DFT results

As2 Cd1 Sr2 (space group Cmc2_1), point defect v_{As} (q = 0) (8-fold site), 30-atom host supercell, chemical potentials taken from the elemental phases / PET-OMat-S+D3(BJ) (machine-learned potential) / defect formation enthalpy ΔHf: 2.80 eV
Mg2 Mo3 O8 (space group P6_3mc), point defect Na_{Mg} (6-fold site), 1 of 4 replaced / TASK (remark: doubtful: this method may have relaxed the cell to another structure than the given one) / calculated max. energy gap near EF: 1.112 eV / calculated E_LUMO − E_HOMO: 0.000 eV
Ga10 Pd1 Sr2 (space group I4/mmm), (101) face, t_film = 12.9 Å / PBEsol / surface energy γ: 0.93 J/m^2
Ba2 La1 O3 Ru1 S3 (space group Fmm2) / HSE06 (remark: doubtful: it includes the strain energy of another functional's geometry) / formation enthalpy: -1.89 eV/atom
Cl6 Mn1 Sn1 Tl2 (space group R-3), (11-20) face, t_film = 11.1 Å / r2SCAN+rVV10 (remark: not the ground state) / magnetic moment: 0.50 Bohr magnetons per atom
F2 O1 Re1, point defect Mn_{Re} in a sheet, 1 of 8 replaced / r2SCAN+rVV10 / net μ_spin per cell: 0.000 Bohr magnetons / maximum site-projected spin moment: 2.720 Bohr magnetons
F5 K1 Na1 Nb1 O1 (space group P4/nmm), point defect v_{Na} (q = 0), 36-atom host supercell, chemical potentials taken from the elemental phases / r2SCAN / defect formation enthalpy ΔHf: 7.10 eV
Ca1 Mg1 S2 (space group Cmcm), (001) face, t_film = 16.4 Å / SG4 / surface energy γ: 0.33 J/m^2
Ge1 Se2 (space group Fdd2), point defect W_{Ge} (site 1 of 2), 1 of 12 replaced / r2SCAN (remark: doubtful) / c: 7.419 Å
BaSr3Mg2Si4O14 (space group Cm) / r2SCAN / volume: 14.2 Å³/atom
Ba1 O6 Rh1 Sb1 (space group P312), point defect Pd_{Rh}, 1 of 6 replaced / r2SCAN / lattice parameter along the a axis: 5.266 Å / c: 5.783 Å / average nearest-neighbor distance at the 6-coordinate dopant site: 2.002 Å / per-atom volume change ΔV/V0: 0.070 %
Y2Ge3 (space group C2/m) / vdW-DF-cx / calculated energy band gap: 0.00 eV
Al4P3N (space group Pm-3m) / LAK (remark: doubtful: the cell and its end members may not have kept one structure) / enthalpy of mixing ΔH_mix from the Fm-3m end members AlN and AlP: 401.9 meV atom⁻¹
S7 Se1 Ta1 W3 (space group Pm), point defect v_{S} (q = 0) (site 6 of 7), 24-atom host supercell, chemical potentials taken from the elemental phases / r2SCAN (remark: doubtful: it includes the strain energy of another functional's geometry) / defect formation enthalpy ΔHf: 3.42 eV
Al1 Cu2 La1 Mg1 (space group I-4m2), (100) face, t_film = 8.3 Å / HSE06 / calculated energy band gap: 0.00 eV
Ga2 Sn1 Ti5 (space group Fmmm), point defect Sb_{Sn}, 1 of 4 replaced / PET-OMat-S (machine-learned potential) / ΔE_sub: -0.54 eV
Co1 Ru1 Si2 Y2 (space group P-4m2), point defect v_{Y} (q = 0), 24 atoms/cell / r2SCAN / density of states within about 0.4 eV of the Fermi energy: 0.546 states/eV per atom
Al4 Co1 Rh3 (space group P4/mmm) / r2SCAN / density of states within about 0.4 eV of the Fermi energy: 0.246 states/eV per atom / spin polarization near EF: 24.84 % / maximum site-projected spin moment: 0.666 Bohr magnetons
Al3 Nb2 Ru1 (space group P6_3/mmc) / PBEsol (remark: without LO-TO splitting) / ω_max(Γ): 525 cm^-1
O9 Te4 (space group R-3), point defect Sb_{Te} (6-fold site), 1 of 8 replaced / r2SCAN+D3(BJ) / lattice parameter along the a axis: 9.338 Å / c: 14.33 Å / average nearest-neighbor distance at the 6-coordinate dopant site: 1.978 Å / per-atom volume change ΔV/V0: -0.583 %
Mo1 S8 Ti1 V2 (space group Pmm2), point defect P_{S} (next to 2 Mo and 1 V), doped with 12.5% phosphorus / HSE06+D3(BJ) / net μ_spin per cell: 1.671 Bohr magnetons / maximum site-projected spin moment: 1.653 Bohr magnetons
Cu1 Ga1 Pt4 (space group C2/m), (100) face, t_film = 5.5 Å / vdW-DF2 / density of states within about 0.2 eV of the Fermi energy: 0.843 states/eV per atom
Ge1 S1 Y1 (space group P4/nmm), (101) face, t_film = 13.7 Å / r2SCAN / density of states within about 0.2 eV of the Fermi energy: 0.176 states/eV per atom
L12 PtNi3 (space group Pm-3m), (311) surface, 4.3 Å film / PBEsol / density of states within about 0.2 eV of the Fermi energy: 1.739 states/eV per atom / spin polarization near EF: -73.79 % / maximum site-projected spin moment: 0.831 Bohr magnetons
Al1 Mo4 Nb5 (space group P4/mmm), (101) face, t_film = 9.5 Å / PET-OMat-S (machine-learned potential) / surface energy γ: 2.66 J/m^2
Hf1 In1 Sc2 (space group P4/mmm), (110) face, t_film = 4.6 Å / mBEEF / density of states within about 0.2 eV of the Fermi energy: 0.993 states/eV per atom
zircon-type ScVO4 (space group I4_1/amd) / r2SCAN / formation enthalpy: -3.17 eV/atom
Co8 Fe1 Ni3 (space group P-31m) / MEAM (force field) / volume: 11.1 Å³/atom
CoC4N2H4Cl2, point defect v_{C} (q = 0) in a sheet, 26 atoms/cell / PBEsol (remark: doubtful: the moment doesn't fit the electron count, so bands are partly filled on this k-mesh) / net μ_spin per cell: 3.333 Bohr magnetons / maximum site-projected spin moment: 1.383 Bohr magnetons
C1 S3 Y4 (space group I4/mmm) / HISS / density of states within about 0.4 eV of the Fermi energy: 0.245 states/eV per atom
La3 P2 Pt3 (space group Cmcm) / r2SCAN+SOC (remark: doubtful: it includes the strain energy of another functional's geometry) / formation enthalpy: -1.36 eV/atom
In6 Y1 Zn1 (space group P4/mmm) / r2SCAN / density of states within about 0.4 eV of the Fermi energy: 0.457 states/eV per atom